DFT results

compound; symmetry; functional; formation energy [eV per atom]
NiAl5; I4/mcm, #140; r2SCAN meta-GGA; -0.2